Within r2SCAN-D4//ωB97X-D3(BJ), the product complex of the gas-phase abstraction Ru(CH2CHCHCH2)(PhEt) + O → Ru(cyclo[C(CHCH3)CHCHCHCHCH])(CH2CHCHCH2) + OH (triplet; PhEt: ethylbenzene) (remark: not checked against measurements) is found to have an enthalpy at 298 K relative to the separated reactants of -290.7 kJ/mol.

Within PBE0-D3(BJ)//ωB97X-D3(BJ), the product complex for the gas-phase protonolysis reaction RuO(OH)2F2 + H2O → RuO(OH)3F + HF (calculated as a singlet) (remark: not checked against measurements) is found to have an enthalpy at 298 K relative to the separated reactants of -55.5 kJ/mol.

Within ωB97M-V//ωB97X-D3(BJ), an intermediate of the gas-phase ligand exchange Ni(CH2CHCH2)Cp + Al(N(CH3)2)3 → Ni(N(CH3)2)Cp + Al(CH2CHCH2)(N(CH3)2)2 (S = 0, new bonds formed and old bonds not yet broken) (remark: not checked against measurements) is found to have an enthalpy at 298 K relative to the separated reactants of -62.3 kJ/mol.

Within PW6B95-D3(BJ)//ωB97X-D3(BJ), the reactant complex of the gas-phase reaction MoCp2 + Si(NH2)(OSiH3)3 → MoH(NHSi(OSiH3)3)Cp2 (triplet; second reactant: a molecular model of an amino group on oxide; surface modeled: silicon oxynitride) (remark: not checked against measurements) is found to have an enthalpy at 298 K relative to the separated reactants of -34.5 kJ/mol.

Within ωB97M-V//ωB97X-D3(BJ), the product complex of the gas-phase ligand exchange Co(acac)2 + SiH(CH3)3 → CoH(acac) + Si(CH3)3(OC(CH3)(CHC(CH3)(O))) (quartet; acac: acetylacetonate) (remark: not checked against measurements) is found to have an enthalpy at 298 K relative to the separated reactants of 46.9 kJ/mol.

the encounter complex of the gas-phase protolysis NiCl2 + CH3CH(CH3)OH → Ni(CH3CH(CH3)O)Cl + HCl (triplet electronic state) was studied in PBE0-D3(BJ)//ωB97X-D3(BJ) (remark: not checked against measurements), where its enthalpy at 298 K relative to the separated reactants equals -100.0 kJ/mol.

the pre-reaction complex of the gas-phase protolysis TaBr5 + CH3SH → Ta(CH3S)Br4 + HBr (calculated as a singlet) was studied in PW6B95-D3(BJ)//ωB97X-D3(BJ) (remark: not checked against measurements), where its enthalpy at 298 K relative to the separated reactants equals -76.5 kJ/mol.

Within ωB97M-V//ωB97X-D3(BJ), the reactant complex of the gas-phase protolysis Rh(acac)(cod) + H2O2 → Rh(OOH)(cod) + Hacac (singlet; Hacac: acetylacetone (enol), acac: acetylacetonate, cod: 1,5-cyclooctadiene) (remark: not checked against measurements) is found to have an enthalpy at 298 K relative to the separated reactants of -31.3 kJ/mol.

the reactant complex of the gas-phase oxidative addition RhCl3 + CH3CH2I → Rh(C2H5)Cl3I (singlet) was studied in PBE0-D3(BJ)//ωB97X-D3(BJ) (remark: not checked against measurements; a ground state's spin is unsure), where its enthalpy at 298 K relative to the separated reactants equals -88.8 kJ/mol.

an intermediate in the gas-phase ligand-exchange reaction W(CH3)6 + AlH3 → WH(CH3)5 + AlH2(CH3) (S = 0, new bonds formed and old bonds not yet broken) was studied in ωB97M-V//ωB97X-D3(BJ) (remark: not checked against measurements), where its enthalpy at 298 K relative to the separated reactants equals -114.9 kJ/mol.

Within ωB97M-V//ωB97X-D3(BJ), an intermediate of the gas-phase ligand exchange W((CH3)3CN)2(N(CH3)2)2 + AlH3 → WH((CH3)3CN)2(N(CH3)2) + AlH2(N(CH3)2) (singlet, with both the old and the new bonds) (remark: not checked against measurements) is found to have an enthalpy at 298 K relative to the separated reactants of -132.6 kJ/mol.

Within ωB97M-V//ωB97X-D3(BJ), the product complex for the gas-phase protonolysis reaction Ta(CH3O)3(OH)2 + H2O → Ta(CH3O)2(OH)3 + CH3OH (calculated as a singlet) (remark: not checked against measurements) is found to have an enthalpy at 298 K relative to the separated reactants of -44.0 kJ/mol.

Within r2SCAN-D4//ωB97X-D3(BJ), the reactant complex of the gas-phase protolysis Ti(N(CH3)2)2Cl2 + N2H4 → Ti(N(CH3)2)2(NH2NH)Cl + HCl (calculated as a singlet) (remark: not checked against measurements) is found to have an enthalpy at 298 K relative to the separated reactants of -61.1 kJ/mol.

the product complex of the gas-phase silylation MnCp2 + SiH4 → Mn(SiH3)Cp + CpH (sextet) was studied in PW6B95-D3(BJ)//ωB97X-D3(BJ) (remark: not checked against measurements; a ground state's spin is unsure), where its enthalpy at 298 K relative to the separated reactants equals 75.0 kJ/mol.

the reactant complex of the gas-phase addition Mo((CH3)3CN)2(N(CH3)2)2 + BH3 → MoH(BH2NC(CH3)3)((CH3)3CN)(N(CH3)2)2 (calculated as a singlet) was studied in PW6B95-D3(BJ)//ωB97X-D3(BJ) (remark: not checked against measurements), where its enthalpy at 298 K relative to the separated reactants equals -168.6 kJ/mol.

the post-reaction complex of the ligand exchange Mo(CH2CHCH2)4 + BH3 → MoH(CH2CHCH2)3 + BH2CH2CHCH2 in the gas phase (calculated as a singlet) was studied in PW6B95-D3(BJ)//ωB97X-D3(BJ) (remark: not checked against measurements), where its enthalpy at 298 K relative to the separated reactants equals -117.5 kJ/mol.

the RuF5···(CH3)2NNH2 reactant complex on the gas-phase protonolysis pathway to Ru(CH3N(CH3)NH)F4 + HF (quartet PES) was studied in ωB97M-V//ωB97X-D3(BJ) (remark: not checked against measurements; spin-contaminated), where its enthalpy at 298 K relative to the separated reactants equals -190.7 kJ/mol.

Within PW6B95-D3(BJ)//ωB97X-D3(BJ), an intermediate of the gas-phase ligand exchange Hf(N(CH3)2)4 + BCl3 → Hf(N(CH3)2)3Cl + BCl2N(CH3)2 (singlet, with both the old and the new bonds) (remark: not checked against measurements) is found to have an enthalpy at 298 K relative to the separated reactants of -200.5 kJ/mol.

the product complex of the gas-phase ligand exchange Rh(Me-amd)(CO)2 + Zn(C2H5)2 → Rh(C2H5)(CO)2 + Zn(Me-amd)(C2H5) (singlet; Me-amd: N,N'-dimethylacetamidinate) was studied in ωB97M-V//ωB97X-D3(BJ) (remark: not checked against measurements), where its enthalpy at 298 K relative to the separated reactants equals -109.2 kJ/mol.

the product complex formed when Sn(N(CH3)2)4 is protonolyzed by HCl in the gas phase to Sn(N(CH3)2)3Cl and HN(CH3)2 (calculated as a singlet) was studied in PW6B95-D3(BJ)//ωB97X-D3(BJ) (remark: not checked against measurements), where its enthalpy at 298 K relative to the separated reactants equals -131.2 kJ/mol.

Within r2SCAN-D4//ωB97X-D3(BJ), the product complex of the gas-phase ligand exchange Zn(C2H5)2 + Al(N(CH3)2)3 → Zn(N(CH3)2)(C2H5) + Al(N(CH3)2)2(C2H5) (calculated as a singlet) (remark: not checked against measurements) is found to have an enthalpy at 298 K relative to the separated reactants of -141.7 kJ/mol.

Within PBE0-D3(BJ)//ωB97X-D3(BJ), the prereaction complex for the ligand exchange TaH3(CH3O)2(g) + AlH3(g) → TaH4(CH3O)(g) + AlH2(CH3O)(g) (calculated as a singlet) (remark: not checked against measurements) is found to have an enthalpy at 298 K relative to the separated reactants of -170.5 kJ/mol.

an intermediate of the gas-phase ligand exchange Ni(acac)2 + SiCl4 → Ni(acac)Cl + SiCl3OC(CH3)(CHC(CH3)(O)) (triplet, with both the old and the new bonds; acac: acetylacetonate) was studied in PW6B95-D3(BJ)//ωB97X-D3(BJ) (remark: not checked against measurements; a ground state's spin is unsure), where its enthalpy at 298 K relative to the separated reactants equals -40.0 kJ/mol.

the gas-phase adduct of PtCl2(CO)2 with Si2Cl6 preceding the silylation step that forms Pt(SiCl3)Cl(CO)2 and SiCl4 (calculated as a singlet) was studied in PW6B95-D3(BJ)//ωB97X-D3(BJ) (remark: not checked against measurements), where its enthalpy at 298 K relative to the separated reactants equals -21.8 kJ/mol.